Cs₃F₂Br (space group #164) by PBEsol -> elastic constant C13 15.85 GPa, elastic constant C33 29.61 GPa, elastic constant C44 12.67 GPa, Poisson's ratio (Hill average) 0.313, longitudinal speed of sound in a polycrystal 2.618 km/s, transverse speed of sound in a polycrystal 1.366 km/s
Zr₂Rh₂AsP (space group #115) by PBEsol -> elastic constant C13 136.8 GPa, elastic constant C33 233.7 GPa, elastic constant C44 74.42 GPa, Poisson's ratio (Hill average) 0.335, longitudinal speed of sound in a polycrystal 5.731 km/s, transverse speed of sound in a polycrystal 2.856 km/s